Calculated properties

CoSb2S2O4F12 [P-1], (010) surface, ending in F over F and S, from the bulk band edges by HSE06 => electron affinity (EA) 4.5 eV